{"formula": "K2TaNbO6", "sg": "Fm-3m", "xc": "MS2", "formation energy from the elements [eV per atom]": -2.7}
{"formula": "Al2B4N5P", "sg": "Cm", "xc": "rev-vdW-DF2", "remark": "doubtful", "hole effective mass (harmonic mean over directions) [m₀]": 0.449}
{"formula": "Cd3Zn3S4Se2", "sg": "P3m1", "case": "-3% biaxial strain in the (0001) plane, other dimensions held", "xc": "HSE06@PBE", "calculated min. direct gap [eV]": 1.537}
{"formula": "Zr2TaNb2N5", "sg": "R3m", "case": "-1.5% biaxial strain in the (0001) plane", "xc": "PET-MAD-S 1.6 (machine-learned potential)", "strain-induced change in total energy [meV atom⁻¹]": 4.794, "mean in-plane normal stress in the tension-positive convention [GPa]": -4.325}
{"formula": "MgScSe2I", "sg": "I-4m2", "xc": "LDA", "minimum optical phonon frequency ω_min at the Γ point (imaginary modes negative) [cm⁻¹]": 13.55}
{"formula": "W3SnC", "sg": "Pm-3m", "xc": "SevenNet-l3i5 (machine-learned potential)", "isotropic shear modulus μ (Hill approximation) [GPa]": 55.05, "VRH-averaged elastic modulus E [GPa]": 152.9, "elastic constant C11 [GPa]": 340.0, "elastic constant C12 [GPa]": 172.8, "elastic constant C44 [GPa]": 41.36, "polycrystalline Poisson's ratio ν (Hill average)": 0.389}
{"formula": "GeSi3", "sg": "P3m1", "xc": "GW (G0W0@PBE)", "calculated energy band gap [eV]": 0.9}
{"formula": "SnGe2N4", "sg": "Imma", "xc": "GGA-PBEsol", "minimum optical phonon frequency ω_min at the Γ point (imaginary modes negative) [cm⁻¹]": 103.6}
{"formula": "ThGeSe", "sg": "I4/mmm", "case": "+2.4% uniaxial strain along [100], other dimensions held", "xc": "r²SCAN", "strain-induced change in total energy [meV atom⁻¹]": 7.021, "σ_uniaxial (tensile > 0) [GPa]": 3.794}
{"formula": "BaSrO2", "sg": "R-3m", "case": "P2/m order", "xc": "B3LYP", "remark": "doubtful: it includes the strain energy of another functional's geometry", "total energy with respect to the R-3m-ordered phase [meV atom⁻¹]": -0.023}
{"formula": "4H-SiC", "case": "started as P63mc", "xc": "MEAM (force field)", "elastic constant C44 [GPa]": 107.0, "polycrystalline Poisson's ratio ν (Hill average)": 0.248, "empirical-model Hv [GPa]": 21.01, "aggregate compressional wave velocity VP [km s⁻¹]": 11.36, "isotropic aggregate VS [km s⁻¹]": 6.577, "Debye temperature from elastic constants [K]": 997.2, "measured": "C44 163 GPa (4H, 300 K), Poisson's ratio 0.21 (4H, 298 K), Knoop hardness 24.26 GPa (4-layer polytype, ceramic, 300 g load, mixed 4H/6H, powder with 0.6 wt% O), longitudinal speed of sound 13.5 km/s (4H), Debye temperature 1300 K (4H, 300 K); SiC (phase not stated): transverse speed of sound 7600 m/s (ceramic, 1.8% porosity)"}
{"formula": "CaCr4O8", "sg": "R-3m", "xc": "GGA-PBEsol", "ρ [g cm⁻³]": 3.952, "average nearest-neighbor distance [Å]": 1.966, "unit-cell edge length a [Å]": 5.773, "unit cell dimension c [Å]": 16.42, "⟨d⟩ from the Cr site to its 6 NNs [Å]": 1.940}
{"formula": "ScGa2AlN4", "sg": "P-42m", "case": "+0.5% biaxial strain in the (001) plane", "xc": "GGA-PBEsol", "electron effective mass m* [m₀]": 0.27}
{"formula": "InAl2PAs2", "sg": "Imm2", "case": "on the lattice of GaAl2PAs2", "xc": "HSE06@PBE", "calculated energy band gap [eV]": 2.1}
{"formula": "Bi5AsSe3Te3", "sg": "P3m1", "case": "+3% biaxial strain in the (0001) plane", "xc": "PBE+D3(BJ)", "remark": "doubtful: the gap is so narrow that the bands may be crossed or inverted", "calculated min. direct gap [eV]": 0.237}
{"formula": "Ca2TiSnO6", "sg": "P4/mmm", "xc": "CHGNet 0.3.0 (machine-learned potential)", "volume per atom [Å³/atom]": 13}
{"formula": "W2Mo2BP", "sg": "P21", "case": "+1.5% uniaxial strain along [100]", "xc": "r²SCAN", "volume per atom [Å³/atom]": 14}
{"formula": "cubic BaF2", "sg": "Fm-3m", "xc": "GGA-PBE", "minimum optical phonon frequency ω_min at the Γ point (imaginary modes negative) [cm⁻¹]": 166.9}
{"formula": "hexagonal Y2O3", "sg": "P-3m1", "case": "+1.5% shear strain between [11-20] and [0001]", "xc": "GGA-PBEsol", "average nearest-neighbor distance [Å]": 2.253, "minimum first-shell distance around O [Å]": 2.185, "longest O–neighbour distance in the first coordination sphere [Å]": 2.568}
{"formula": "CrCl3", "case": "sheet", "xc": "GGA-PBE", "largest atomic spin magnetic moment [μB]": 2.855}
{"formula": "MgZn", "sg": "Pm-3m", "case": "at 5 GPa", "xc": "GGA-PBEsol", "volume per atom [Å³/atom]": 16}
{"formula": "Al3P2As", "sg": "P3m1", "case": "-2.4% uniaxial strain along [0001]", "xc": "GGA-PBE", "calculated energy band gap [eV]": 1.4}
{"formula": "HfSSe", "case": "sheet", "xc": "HSE", "calculated energy band gap [eV]": 1.4}
{"formula": "WMoO6", "case": "sheet, +1% biaxial strain in its plane", "xc": "HSE", "calculated min. direct gap [eV]": 3.709}